DFT results

r²SCAN+rVV10 run on Bi3GaSe6 (#12) finished: formation energy = -0.48 eV/atom
hybrid DFT (HSE06) run on Cr3F2O6Os (#71) finished: calculated least direct gap = 1.51 eV